bare amorphous HfO2, ligand transfer O* + TiF4 → O-TiF3* + F*, which hands F to a top Hf atom (originally bonded to 5 O), 1.19 nm² cell | transition-state theory on ωB97M-V//r2SCAN+rVV10 (remark: not checked against measurements; a higher saddle may lie on the way; a ligand has nearly transferred in the adsorbed state; one patch of a glass that a learned potential made) | log10(k/s⁻¹) from the adsorbed state at 150 °C: 0.4 | log10(k/s⁻¹) from the adsorbed state at 250 °C: 2.8 | log10(k/s⁻¹) from the adsorbed state at 350 °C: 4.4
CN/Cu(111) adsorption system | r2SCAN+rVV10//rev-vdW-DF2 (remark: the same calculation in rev-vdW-DF2 missed its lab check) | formation energy relative to CH4(g), NH3(g) and H2(g): 2.87 eV
missing oxygen atom near the interface of o-Hf0.5Zr0.5O2(100) on a-SiO2, o-Hf0.5Zr0.5O2, 4.5 Å from interface 1, 2×Hf + 1×Zr coordination | HSE (remark: one site in one model) | net magnetic moment (spin only) in charge state 0: 0.00 μ_B | smallest Zr-Hf spacing across the vacancy for defect charge 0: 3.50 Å
gas-phase reaction B(NEt2)3 → BH(NEt2)2 + EtN=CHMe | ωB97M-V//PBE0-D3(BJ) (remark: not checked against measurements) | ΔH^‡(298 K), single step: 278.4 kJ/mol | ΔG‡ (298 K, 1 bar), one step: 273 kJ/mol | ΔG‡ (500 K, 1 bar), one step: 269 kJ/mol | ΔG‡ (700 K, 1 bar), one step: 265 kJ/mol
pair of neutral He atoms in vacuum, collision: head-on, energy: CM frame, electronic state: lowest found | scalar-relativistic r2SCAN (remark: this method missed its lab check on noble gases' repulsion below 80 eV) | closest-approach distance at 1 eV: 1.348 Å | closest-approach distance at 3 eV: 1.075 Å | closest-approach distance at 10 eV: 0.765 Å | closest-approach distance at 30 eV: 0.4736 Å | closest-approach distance at 100 eV: 0.2317 Å | closest-approach distance at 300 eV: 0.1157 Å
the reaction SiH3OC(CH3)(CHC(CH3)(O))* → SiH2OC(CH3)(CHC(CH3)(O))* + H* on Co/Si-terminated CoSi2(110) | optB88-vdW//rev-vdW-DF2 (remark: the same calculation in rev-vdW-DF2 missed its lab check; it probably has a faster way to split) | saddle-point energy with respect to the gaseous reactant: -1.59 eV
a-In-Zn-O (cation ratio In:Zn = 1:1), In atom (bonded to 6 O; 3.43 Å from the defect) at an O vacancy (charge +2; the missing O was bonded to 3 In; nearest metals In at 1.9 Å, In at 2.1 Å, In at 2.6 Å, Zn at 2.9 Å and Zn at 3.3 Å) | LAK on r2SCAN geometries (remark: such values missed their lab check, which had only other elements; a learned potential made the glass) | ¹¹⁵In nuclear quadrupole coupling constant (C_Q): 191 MHz
bare Cu(111) versus amorphous SiO2 with 4.1 OH per nm², initial uptake of (cyclopentadienyl)tris(dimethylamido)hafnium after the inhibitor trimethoxy(propyl)silane (100 Pa; a full layer wherever it stays), precursor at 10 Pa | transition-state theory on rev-vdW-DF2//r2SCAN+rVV10 (no better than guessing on published processes) (remark: this method missed its lab check on sticking probabilities; first steps on ideal surfaces, not a film's selectivity; one patch of a glass that a learned potential made; the slab has a lower form; this approach missed its lab check on selectivity; uptake on Cu(111) may be too high) | lg of the substrate-to-substrate uptake rate ratio, Cu(111) divided by SiO2, T = 150 °C: -1.6 | lg of the substrate-to-substrate uptake rate ratio, Cu(111) divided by SiO2, T = 250 °C: -2.5 | lg of the substrate-to-substrate uptake rate ratio, Cu(111) divided by SiO2, T = 350 °C: -3.1